DFT results

a free-standing (011) film of 8 cation layers cut from monoclinic (P21/c) HfO2, with 3 × (O added as a peroxide) on each face per 37 Å² cell by PBEsol on r²SCAN+rVV10 geometries (remark: not checked against measurements) => surface energy γ (mean of both faces, relative to the crystal and free O2 at 0 K) 2.22 J/m2, energy with respect to the bulk monoclinic (P21/c) phase and isolated O$_{2}$ at 0 K 644.4 meV per cation, energy of the peroxide-bearing film minus that of the bare film and the O$_{2}$ consumed, per added O 0.451 eV, magnitude of the vacuum-level offset between the two faces 1.21 eV
free-standing (100) slab of antipolar orthorhombic (Pbca) ZrO$_{2}$ with 4 cation layers, indexed on a 10.1 × 5.3 × 5.1 Å cell, bare by r²SCAN+rVV10 (remark: not checked against measurements) => surface energy γ (mean of both faces) 2.11 J/m2, relative energy ΔE referenced to monoclinic P21/c bulk 901.4 meV per cation, parent-crystal ΔE vs. bulk monoclinic (P21/c) 21.0 meV per cation, magnitude of the vacuum-level offset between the two faces 0.00 eV
isolated slab with 5 metal-atom layers built from bulk P42/nmc Hf$_{0.5}$Zr$_{0.5}$O$_{2}$ in the (101) orientation, indexed on a 3.6 × 3.6 × 5.2 Å cell, Hf and Zr in alternate planes, 2×1 cell, bare by PBEsol on r²SCAN+rVV10 geometries (remark: not checked against measurements) => surface energy γ (mean of both faces) 1.22 J/m2, relative energy ΔE referenced to monoclinic P21/c bulk 448.8 meV per cation, parent-crystal ΔE vs. bulk monoclinic (P21/c) 106.6 meV per cation, magnitude of the vacuum-level offset between the two faces 0.02 eV